Simulation summary

Measurements on MgAl2O4 (spinel, Fd-3m) find a formation enthalpy of -552.8 kcal/mol (298 K). Calculations on MgAl2O4 [Cmcm] with PBEsol yield a ΔEf of -3.01 eV per atom. Calculations on Ca12Sn3SiO4 [Im-3m] with PBEsol yield a ΔEf of -1.67 eV per atom.